YGe (Pnma) / r²SCAN / shear modulus: 61 GPa / Young's modulus: 148 GPa
Ta2Si (ditantalum silicide) (I4/mcm, #140) / r²SCAN+rVV10 / bulk modulus B: 233 GPa